{"formula": "Li3TaO4", "sg": "C2/m", "xc": "r2SCAN meta-GGA", "CBM effective mass [m_e]": 1.10}